Simulation summary

| Crystal | Space group | System | Theory | Remark | Result |
|---|---|---|---|---|---|
| θ-Al2O3 | C2/m, no. 12 | nearest-neighbor Hf(Al)–Hf(Al) pair | HSE | the host may rearrange around Hf_Al–Hf_Al(-1); the host may rearrange around Hf_Al–Hf_Al(-2) | (−/2−) level relative to the valence band maximum 6.01 eV; (−/2−) level's depth below the conduction band minimum 0.56 eV |
| wurtzite ZnTe | - | point defect V(Te) | HSE | further charges may be stable | (2+/0) level relative to the valence band maximum 0.91 eV; (2+/0) level's depth below the conduction band minimum 1.43 eV; (0/2−) level relative to the valence band maximum 1.61 eV; (0/2−) level's depth below the conduction band minimum 0.73 eV |
| Ge2ON2 | Cmc21 | Ni on Ge's site | HSE | - | (+/0) level relative to the valence band maximum 0.82 eV; (+/0) level's depth below the conduction band minimum 3.62 eV; (0/−) level relative to the valence band maximum 1.33 eV; (0/−) level's depth below the conduction band minimum 3.11 eV; (−/2−) level relative to the valence band maximum 3.30 eV; (−/2−) level's depth below the conduction band minimum 1.13 eV |
| TiIn2O5 | Pnma, no. 62 | point defect H(i) | r²SCAN with HSE06 band edges | - | (+/0) level relative to the valence band maximum 3.68 eV; (+/0) level's depth below the conduction band minimum 0.01 eV |
| Zn2MgTe3 | Cc, no. 9 | point defect Te(Zn), site 4a: 0.0 0.25 0.5 | HSE | - | (−/2−) level relative to the valence band maximum 1.78 eV; (−/2−) level's depth below the conduction band minimum 0.81 eV |
| TiSr6O8 | Fm-3m, no. 225 | point defect N(O), 24e (0.2, 0, 0) | HSE | further charges may be stable | (3+/0) level relative to the valence band maximum 1.78 eV; (3+/0) level's depth below the conduction band minimum 2.97 eV; (0/−) level relative to the valence band maximum 1.79 eV; (0/−) level's depth below the conduction band minimum 2.96 eV |
| VMgBiO5 | P2_1/c, no. 14 | point defect F(O), 4e (0.24, 0.03, 0.98) | HSE | further charges may be stable | (+/0) level relative to the valence band maximum 2.97 eV; (+/0) level's depth below the conduction band minimum 1.43 eV |
| TiS2 | R-3m, no. 166 | point defect Nb(Ti) | r²SCAN+rVV10 with HSE06 band edges | - | (+/0) level relative to the valence band maximum 0.59 eV; (+/0) level's depth below the conduction band minimum 0.06 eV |
| β-PbO | Pbcm | interstitial O | HSE | - | (2+/0) level relative to the valence band maximum 0.70 eV; (2+/0) level's depth below the conduction band minimum 2.25 eV; (0/2−) level relative to the valence band maximum 1.87 eV; (0/2−) level's depth below the conduction band minimum 1.09 eV |
| Cd2SeS | P3m1, no. 156 | point defect S(Cd), on the 1b lattice site, (x, y, z) = (1/3, 2/3, 0.48) | r²SCAN+rVV10 with HSE06 band edges | - | (−/2−) level relative to the valence band maximum 1.50 eV; (−/2−) level's depth below the conduction band minimum 0.23 eV |
| Ga2CaAs2 | R-3m, no. 166 | point defect Ge(As) | HSE | - | (0/−) level relative to the valence band maximum 0.00 eV; (0/−) level's depth below the conduction band minimum 0.40 eV |
| MgCdO2 | R3m | interstitial Mg | HSE | further charges may be stable | (2+/+) level relative to the valence band maximum 1.93 eV; (2+/+) level's depth below the conduction band minimum 0.24 eV; (+/0) level relative to the valence band maximum 2.11 eV; (+/0) level's depth below the conduction band minimum 0.06 eV |
| SnZnCu2Se4 | I-42m, no. 121 | point defect N(Se) | r²SCAN with HSE06 band edges | - | (0/−) level relative to the valence band maximum 0.05 eV; (0/−) level's depth below the conduction band minimum 0.56 eV |
| La2Si2O7 | P1, no. 1 | point defect V(O), site 1a: 0.64 0.04 0.01 | r²SCAN with HSE06 band edges | further charges may be stable | (2+/0) level relative to the valence band maximum 3.52 eV; (2+/0) level's depth below the conduction band minimum 2.64 eV |
| emplectite CuBiS2 | - | point defect H(i) | r²SCAN+rVV10 with HSE06 band edges | - | (+/−) level relative to the valence band maximum 0.87 eV; (+/−) level's depth below the conduction band minimum 0.43 eV |
| Ba3AlB3O9 | R-3, no. 148 | point defect Be(B) | r²SCAN with HSE06 band edges | - | (+/0) level relative to the valence band maximum 1.22 eV; (+/0) level's depth below the conduction band minimum 5.12 eV; (0/−) level relative to the valence band maximum 1.41 eV; (0/−) level's depth below the conduction band minimum 4.93 eV |